r2SCAN predicts that a neutral Ga vacancy (site 3 of 3) in Sc4PdGa3 (space group Pmm2) (32-atom cell, from the pure elements) has a formation energy E_f of 2.14 eV. PBEsol gives a neutral gallium monovacancy (V_Ga) (site 3 of 3) in Ga2Al2PAs3 (space group Cm) (32-atom cell, from the pure elements) (remark: doubtful) a formation energy E_f of 3.73 eV. HSE06 predicts that a neutral magnesium-on-cadmium antisite (Mg_Cd) (site 2 of 2) in Mg3Cd2Zn3S8 (space group Pm) (32-atom cell, from the pure elements) (remark: doubtful: it includes the strain energy of another functional's geometry) has a formation energy E_f of -1.73 eV. r2SCAN+D3(BJ)-ATM predicts that a neutral sulfur monovacancy (V_S) (next to 1 Cd and 3 Zn) in CdZn2S3 (space group Imm2) (30-atom cell, from the pure elements) has a formation energy E_f of 3.80 eV. HSE06 predicts that a neutral magnesium monovacancy (V_Mg) in MgCd3STe3 (space group R3m) (32-atom cell, from the pure elements) (remark: doubtful: it includes the strain energy of another functional's geometry) has a formation energy E_f of 4.47 eV. r2SCAN+SOC gives neutral nitrogen at an interstitial site (N_i) in YRuAl11 (space group P-1) (26-atom cell, from the pure elements) (remark: doubtful: it includes the strain energy of another functional's geometry) a formation energy E_f of -1.97 eV. PET-OMat-S (machine-learned potential) gives a neutral tungsten-on-molybdenum antisite (W_Mo) in WMoSe4 (space group R3m) (24-atom cell, from the pure elements) (remark: doubtful: it includes the strain energy of another functional's geometry) a formation energy E_f of 0.41 eV. PET-OMAD-S (machine-learned potential) gives a neutral S vacancy (site 1 of 8) in NbW4S8Se2 (space group Cm) (30-atom cell, from the pure elements) (remark: doubtful: it includes the strain energy of another functional's geometry) a formation energy E_f of 3.45 eV. PBEsol+D3(BJ) predicts that a neutral antimony monovacancy (V_Sb) (site 1 of 7) in In6AlSb7 (space group P1) (28-atom cell, from the pure elements) (remark: doubtful: it includes the strain energy of another functional's geometry) has a formation energy E_f of 2.68 eV. TPSS gives a neutral antimony-on-arsenic antisite (Sb_As) in Al6P3AsSb2 (space group P3m1) (48-atom cell, from the pure elements) (remark: doubtful: it includes the strain energy of another functional's geometry) a formation energy E_f of 1.04 eV. HSE06 gives neutral lithium at an interstitial site (Li_i) in Ba2SiS4 (space group P21/m) (28-atom cell, from the pure elements) (remark: doubtful: it includes the strain energy of another functional's geometry) a formation energy E_f of 1.05 eV. LAK gives a neutral germanium-on-aluminum antisite (Ge_Al) (4-fold site) in LaAgAl4Ge2 (space group R-3m) (32-atom cell, from the pure elements) (remark: doubtful: it includes the strain energy of another functional's geometry) a formation energy E_f of 1.15 eV. PET-OMat-S+D3(BJ) (machine-learned potential) predicts that a neutral aluminum monovacancy (V_Al) (next to 2 As and 2 Sb) in Ga5Al3As2Sb6 (space group Pm) (32-atom cell, from the pure elements) has a formation energy E_f of 2.49 eV. PBEsol predicts that a neutral boron monovacancy (V_B) in HZn2BO4 (space group P21) (32-atom cell, from the pure elements) has a formation energy E_f of 9.85 eV. PBEsol predicts that a neutral Al vacancy (site 3 of 3) in InGa3Al3Sb7 (space group P1) (28-atom cell, from the pure elements) (remark: doubtful) has a formation energy E_f of 2.09 eV. r2SCAN predicts that a neutral silicon monovacancy (V_Si) (site 2 of 7) in Ge3Si13 (space group P1) (32-atom cell, Si-rich) has a formation energy E_f of 3.66 eV. HSE06 predicts that a neutral niobium self-interstitial (Nb_i) in Nb2AuC (space group R-3m) (28-atom cell, from the pure elements) (remark: doubtful: it includes the strain energy of another functional's geometry) has a formation energy E_f of 2.05 eV. PBEsol gives a neutral boron monovacancy (V_B) (site 1 of 2) in GaAlB2P4 (space group Cm) (32-atom cell, from the pure elements) a formation energy E_f of 2.92 eV. SevenNet-l3i5 (machine-learned potential) predicts that a neutral rhodium-on-copper antisite (Rh_Cu) (site 3 of 3) in Rh3Cu5 (space group R-3m) (32-atom cell, Cu-rich) has a formation energy E_f of -0.06 eV. r2SCAN predicts that a neutral bromine monovacancy (V_Br) in CaInClBr2 (space group Cmcm) (30-atom cell, from the pure elements) (remark: doubtful: it includes the strain energy of another functional's geometry) has a formation energy E_f of 4.01 eV. MACE-MPA-0 (machine-learned potential) gives a neutral niobium-on-aluminum antisite (Nb_Al) (site 6 of 6) in TaNb3Al12 (space group P2/m) (32-atom cell, from the pure elements) a formation energy E_f of 1.93 eV. PET-OMAD-S (machine-learned potential) gives a neutral platinum monovacancy (V_Pt) in TiPtPd (space group Pnma) (24-atom cell, from the pure elements) a formation energy E_f of 2.71 eV. optB88-vdW predicts that a neutral osmium monovacancy (V_Os) in Cs2OsCl4Br2 (space group I4/mmm) (36-atom cell, from the pure elements) (remark: doubtful: it includes the strain energy of another functional's geometry) has a formation energy E_f of 4.08 eV. AM05 predicts that a neutral scandium-on-platinum antisite (Sc_Pt) in ScPtAl (space group Pnma) (24-atom cell, from the pure elements) (remark: doubtful: it includes the strain energy of another functional's geometry) has a formation energy E_f of 3.99 eV.